Calculations on O incorporated on the Cl sublattice (O_Cl) in AgCl (R-3m) (doped at 1 in 16, biaxially strained by +2.4% in the (111) plane) with GGA-PBEsol yield a substitutional energy of 1.38 eV. With HSE, we obtain for W2CrN3 (P1) a net magnetic moment μ of 0.47 Bohr magnetons per atom. With PBE0@PBE, we obtain for the (100) surface of In2Al3As5 (Imm2) (8.3 Å film) an E_vac − E_CBM of 3.56 eV. With revPBE, we obtain for fcc Pd(110) surface (12.5 Å slab) (remark: doubtful) a mean density of states in a window of roughly ±0.2 eV centred on EF of 2.293 states/eV per atom. With GGA-PBEsol, we obtain for CrB-type YGe(010) surface (10.8 Å slab) a workfunction of 2.55 eV. With HSE, we obtain for AlInGaAs3 (Cc) (remark: doubtful: it includes the strain energy of another functional's geometry) an In2GaAs3–Al2GaAs3 mixing energy (Imm2 endmembers as reference) of 1.361 meV/atom. Calculations on ordered InSb0.25As0.75 (I-42m) with r²SCAN+SOC (remark: doubtful: it includes the strain energy of another functional's geometry) yield a formation enthalpy of -0.02 eV per atom. Calculations on Sr4Ti2NbSnO12 (I4/mmm) with GGA-PBE (remark: doubtful) yield a mean density of states in a window of roughly ±0.4 eV centred on EF of 0.209 states/eV per atom and a degree of spin polarisation around EF of 26.13 %.